lithium copper aluminum sulfide Li3Cu2Al5S10 in I-42d, no. 122
functional: r2SCAN, without spin-orbit coupling, over all directions
conduction-band effective mass: 0.43 m_0

YPdAu in I4mm, (110) surface
functional: r²SCAN
vacuum work function: 3.44 eV